DFT results

According to AM05, orthorhombic Mn2CoPb3 intermetallic in Cmmm, No. 65 (lattice fixed to that of Mn2CoSn3) has a calculated band gap of 0.00 eV.